DFT results

Within r²SCAN, cubic BaSrZnIn in F-43m, No. 216 is found to have a mean atoms-in-molecules (AIM) basin volume for Ba of 30.5 Å3, a mean atoms-in-molecules (AIM) basin volume for Sr of 23.1 Å3, a mean atoms-in-molecules (AIM) basin volume for Zn of 36.4 Å3 and a mean atoms-in-molecules (AIM) basin volume for In of 47.2 Å3.
Within r²SCAN, cubic ZrNi4Ir in F-43m, No. 216 is found to have a total DOS at the Fermi energy calculated with SOC of 0.59 per eV per atom and a cohesive energy with SOC of 5.43 eV per atom.
TaMoCN in Imm2 was studied in r²SCAN, where its theoretical band-gap energy equals 0.00 eV.
Within r²SCAN+rVV10, Ag2NpI8 in C2/m is found to have an effective mass of electrons of 13.00 m_0.
trigonal CeYGeCl2 in P3m1, No. 156 was studied in r²SCAN+rVV10, where its average Ce Bader charge equals 1.67 e, its average Y Bader charge equals 1.86 e, its average Ge Bader charge equals -1.94 e and its average Cl Bader charge equals -0.79 e.
Within r²SCAN, NiAuGe2 in P-3m1 is found to have a first-neighbor distance r(Ni–Ge) of 2.41 Å and a first-neighbor distance r(Ni–Au) of 2.61 Å.
monoclinic Ba2Cu5Si4 in C2/m, No. 12 was studied in r²SCAN, where its 400–700 nm absorption cross section per volume of a sphere in water in the small-particle limit equals 18 μm²/μm³ and its 700–1350 nm absorption cross section per volume of a sphere in water in the small-particle limit equals 6.4 μm²/μm³.
PdCuZn2 in P4/mmm was studied in r²SCAN, where its number of 4d electrons per palladium atom in filled states equals 9.6, its occupied Pd 4d band center relative to the Fermi level equals -3.58 eV, its number of 3d electrons per copper atom in filled states equals 9.8, its occupied Cu 3d band center relative to the Fermi level equals -3.19 eV, its number of 3d electrons per zinc atom in filled states equals 10 and its occupied Zn 3d band center relative to the Fermi level equals -7.72 eV.
orthorhombic ordered In0.25Ga0.75 in Cmcm, No. 63 was studied in r²SCAN, where its interband part of Im ε(ω) at a photon energy of 3 eV equals 8.0 and its interband part of Im ε(ω) at a photon energy of 5 eV equals 1.5.
tetragonal BaAuInGe2 in I4mm, No. 107 was studied in r²SCAN, where its density of electronic states at ε_F equals 0.32 per eV per atom.
Within r²SCAN+rVV10, monoclinic C4H6O2N2 in Pc, No. 7 is found to have a mean atoms-in-molecules (AIM) basin volume for C of 7.4 Å3, a mean atoms-in-molecules (AIM) basin volume for H of 4.7 Å3, a mean atoms-in-molecules (AIM) basin volume for O of 16.4 Å3 and a mean atoms-in-molecules (AIM) basin volume for N of 17.2 Å3.
Within r²SCAN, hexagonal HfFe6Ge6 in P6/mmm, No. 191 is found to have a magnetization M of 0.00 μB per atom.
Ba2GaGe in P21/m was studied in r²SCAN, where its ΔH_f equals -0.61 eV per atom.
monoclinic Pd3Si in C2/m, No. 12 was studied in r²SCAN, where its average volume per atom equals 14.4 Å³/atom.
orthorhombic Mg14SnBi in Amm2, No. 38 was studied in r²SCAN, where its V_zz at the Sn nucleus equals 12.8 ×10²¹ V/m², its asymmetry parameter of the electric field gradient at Sn equals 0.20, its V_zz at the Bi nucleus equals 21.4 ×10²¹ V/m², its asymmetry parameter of the electric field gradient at Bi equals 0.41, its magnitude of the Bi quadrupole coupling constant equals 218 MHz and its position of the highest-frequency peak in the bismuth NQR spectrum equals 35.9 MHz.
RhPt9Cu2 in P4/mmm was studied in r²SCAN + spin-orbit coupling, where its magnetic anisotropy constant K equals 1.54 MJ/m³ and its MAE equals 1.7 meV per magnetic atom.
monoclinic Y2Ga5 in C2/m, No. 12 was studied in r²SCAN, where its average volume per atom equals 20.1 Å³/atom.
Rb3NiNp2O9 in P-3m1 was studied in r²SCAN+U, where its total DOS at the Fermi energy calculated with SOC equals 0.74 per eV per atom.
orthorhombic UW3O11 in Pmma, No. 51 was studied in r²SCAN+U, where its U-6d N(E_F) per eV per U atom equals 0.005, its U-5f N(E_F) per eV per U atom equals 0.097, its W-5d N(E_F) per eV per W atom equals 0.27 and its O-2p N(E_F) per eV per O atom equals 0.019.
trigonal K3EuSb2O6 in P-3m1, No. 164 was studied in HSE06, where its theoretical lowest direct bandgap equals 3.01 eV.
Within r²SCAN+U, orthorhombic SrCo3(PO4)3 in Imma, No. 74 is found to have a first-neighbor distance r(P–O) of 1.52 Å, a first-neighbor distance r(Co–O) of 1.95 Å and a first-neighbor distance r(Sr–O) of 2.64 Å.
K3NaP2O7 in C2221 was studied in r²SCAN, where its ΔH_f equals -2.44 eV per atom.
orthorhombic BaMg2Ga in Cmcm, No. 63 was studied in r²SCAN, where its unscreened free-carrier plasma energy ħω_p equals 3.15 eV, its smallest principal Drude plasma energy ħω_p equals 2.85 eV, its energy of the lowest plasmon mode equals 9.92 eV, its −ε′/ε″ (633 nm) equals 0.14, its α_s (opaque sample) equals 43 % and its T_vis of a 10 nm film equals 22 %.
Within r²SCAN, tetragonal SrZnGaAl2 in I4mm, No. 107 is found to have a λ_dip (reflectance) of 450 nm and a reflectance R(λ_dip) of 56 %.
Ag5BiS5 in C2/m was studied in r²SCAN, where its elastic constant C11 equals 56.5 GPa, its elastic constant C12 equals 27.9 GPa, its elastic constant C13 equals 34.6 GPa, its elastic constant C22 equals 137 GPa, its elastic constant C23 equals 37.0 GPa and its elastic constant C33 equals 87.2 GPa.
Li2Ba3UO6 in C2/m was studied in r²SCAN+U, where its first-neighbor distance r(Li–O) equals 1.88 Å, its first-neighbor distance r(U–O) equals 2.15 Å and its first-neighbor distance r(Ba–O) equals 2.73 Å.
orthorhombic Mn3Fe in Pmmm, No. 47 was studied in r²SCAN (remark: metallic, and in good metals electrons carry most of the heat), where its B/G ratio equals 1.55, its longitudinal acoustic velocity equals 4.77 km s⁻¹, its shear wave velocity equals 2.81 km s⁻¹, its average elastic wave velocity v_m equals 3.12 km s⁻¹, its T_D equals 392 K and its lower limit of lattice thermal conductivity equals 1.0 W/m-K.
Within r²SCAN+rVV10, trigonal Cs3Ca2MgCl9 in P-3m1, No. 164 is found to have an average volume per atom of 28.9 Å³/atom.
orthorhombic Ba2NiRhSn4 in Amm2, No. 38 was studied in r²SCAN, where its average Ba Bader charge equals 1.21 e, its average Ni Bader charge equals -0.57 e, its average Rh Bader charge equals -1.02 e and its average Sn Bader charge equals -0.21 e.
tetragonal PbSe2 in I4/mcm, No. 140 was studied in r²SCAN+rVV10, where its 400–700 nm absorption cross section per volume of a sphere in water in the small-particle limit equals 6.1 μm²/μm³ and its 700–1350 nm absorption cross section per volume of a sphere in water in the small-particle limit equals 2.3 μm²/μm³.
tetragonal Sr2Cu4AuAs3 in P-4m2, No. 115 was studied in r²SCAN, where its intraband plasma frequency equals 3.57 eV, its rms band velocity at the Fermi level equals 6.23 ×10⁵ m/s, its ρλ equals 27.5 ×10⁻¹⁶ Ω m², its minimum plasma frequency equals 1.62 eV, its ħω_p (max) equals 4.21 eV and its resistivity–mean free path product along the best axis equals 20.6 ×10⁻¹⁶ Ω m².
Within r²SCAN, orthorhombic BaSrGe in Pnma, No. 62 is found to have a number of 5p electrons per barium atom in filled states of 6.0, a centre of gravity of the occupied Ba 5p states with respect to the top of the valence band of -14.15 eV, a number of 4s electrons per germanium atom in filled states of 1.7, a centre of gravity of the occupied Ge 4s states with respect to the top of the valence band of -7.19 eV, a number of 4p electrons per germanium atom in filled states of 4.4 and a centre of gravity of the occupied Ge 4p states with respect to the top of the valence band of -0.95 eV.